Computed values

When HfZn3AlGa2 intermetallic [#12] is calculated with r²SCAN, the Ga–neighbour distance averaged over the 10 closest atoms is 2.793 Å and the Al–neighbour distance averaged over the 10 closest atoms is 2.791 Å.
We ran r²SCAN on ordered Cu2ZnAl1.75Ga0.25 [#42] and found that its Ga–neighbour distance averaged over the 10 closest atoms is 2.704 Å.